1. bismuth zinc oxyborate (Bi2ZnB2O7) (Pba2, no. 32): r2SCAN+D4 ΔH_f -2.0 eV atom⁻¹